| formula | system | theory | remark | participation of the named motion in the band [%] |
|---|---|---|---|---|
| SiO2(101) (α-cristobalite, 4.9 single silanols/nm²) | band of the rock of CH3 bonded to C (mixed with the C-C stretch of CH3 bonded to C; the 2nd highest in wavenumber of 3 such; 5 modes per cell) at the reacting site after the step O-H* + Mo(NtBu)2(NMe2)2 → O-Mo(NtBu)2(NMe2)* + HNMe2, 1.6 nm² cell | r2SCAN+rVV10 | the product may have lower forms | 67 |